{"formula": "V3S2", "sg": "No. 139", "case": "nanosheet, 3-layer stack", "xc": "MS-B86bl", "work function [eV]": 4.13}
{"formula": "Al2Ta4CN", "sg": "No. 164", "case": "(11-20) face, d_slab = 4.5 Å", "xc": "HISS", "work function [eV]": 3.83}
{"formula": "RuSbP", "sg": "No. 31", "case": "(110) face, d_slab = 10.6 Å", "xc": "MGGAC", "work function [eV]": 4.87}
{"formula": "VTaC2", "case": "(100) film, about 13 Å thick, with W for the outermost V", "xc": "hybrid DFT (HSE06)", "work function [eV]": 3.98}
{"formula": "Co5Fe2Ti", "sg": "No. 139", "case": "(100) face, d_slab = 9.6 Å", "xc": "DFT (r2SCAN)", "remark": "doubtful", "work function [eV]": 4.69}
{"formula": "RuPt5Pd4", "sg": "P4/mmm", "case": "(110) surface, 5.8 Å film", "xc": "DFT-PBEsol", "work function [eV]": 5.43}
{"formula": "Mo2P3As", "sg": "No. 8", "case": "(010) face, d_slab = 7.9 Å", "xc": "BEEF-vdW", "work function [eV]": 4.59}
{"formula": "Ni5Ir", "sg": "No. 38", "case": "(010) face, d_slab = 5.1 Å", "xc": "DFT (LDA)", "work function [eV]": 4.53}
{"formula": "ScAuZnIn", "sg": "F-43m", "case": "(110) surface, 7.0 Å film", "xc": "optB88-vdW", "work function [eV]": 4.40}
{"formula": "Mo4Ta3", "case": "(001)-oriented slab, thickness ≈ 11 Å, indexed as {100} in the underlying cubic cell, Nb substituted for the outermost Mo", "xc": "hybrid DFT (HSE06)", "remark": "doubtful", "work function [eV]": 4.11}
{"formula": "ScZnIn2", "sg": "Cmcm", "case": "(001) surface, 7.4 Å film", "xc": "r²SCAN+rVV10", "work function [eV]": 4.02}
{"formula": "IrCuZnGa", "case": "(100) film, about 10 Å thick, with Ag for the outermost Cu", "xc": "hybrid DFT (HSE06)", "work function [eV]": 4.42}
{"formula": "Ag8AuPt2", "sg": "No. 12", "case": "(001) face, d_slab = 18.3 Å", "xc": "hybrid DFT (HSE06)", "work function [eV]": 4.35}
{"formula": "AuV6", "sg": "No. 148", "case": "(10-10) face, d_slab = 16.1 Å", "xc": "hybrid DFT (HSE06)", "work function [eV]": 4.27}
{"formula": "Nb2ScO6", "sg": "No. 14", "case": "(010) face, d_slab = 7.1 Å", "xc": "DFT-PBEsol", "work function [eV]": 4.36}
{"formula": "Cd4SSe3", "sg": "C2/m", "case": "(010) surface, 9.8 Å film", "xc": "DFT-PBEsol", "work function [eV]": 4.99}
{"formula": "PdMnO4", "case": "chlorine substitutional on oxygen (next to 2 Mn and 1 Pd) in a sheet, sublattice concentration 1/24", "xc": "DFT-PBEsol", "remark": "not the ground state; doubtful", "work function [eV]": 6.28}
{"formula": "NiMg5", "sg": "No. 123", "case": "(110) face, d_slab = 4.4 Å", "xc": "MVS", "work function [eV]": 3.42}
{"formula": "Al2GaV5", "sg": "No. 139", "case": "(100) face, d_slab = 9.1 Å", "xc": "r²SCAN+SOC", "work function [eV]": 4.52}
{"formula": "Cu2Au3", "case": "(001)-oriented slab, approximately 13 Å in thickness, {111}-oriented with respect to the parent tetragonal axes", "xc": "vdW-DF3-opt2", "work function [eV]": 5.16}
{"formula": "CrIrCo2", "sg": "Cmcm", "case": "(001) surface, 4.0 Å film", "xc": "DFT (r2SCAN)", "remark": "doubtful", "work function [eV]": 4.95}
{"formula": "RhLaGe", "sg": "No. 12", "case": "(001) face, d_slab = 5.2 Å", "xc": "DFT-PBEsol", "work function [eV]": 2.52}
{"formula": "PtAg3", "case": "(11-20) film, about 8 Å thick ({110} on the underlying cubic axes), with Cu for the outermost Ag", "xc": "hybrid DFT (HSE06)", "work function [eV]": 4.40}
{"formula": "AgPtY", "case": "(010)-oriented slab, thickness: approx. 14 Å, indexing: ordered cell, substitution: Lu for outermost Y", "xc": "PBEsol+U", "work function [eV]": 2.96}